At the PBEsol + dilute-defect thermodynamics level, interstitial Al in Al3Hf (I4/mmm) (D022 structure) (remark: not checked against measurements; a host atom left its site as it relaxed) shows an effective defect formation energy in the stoichiometric compound at low temperature of 1.08 eV.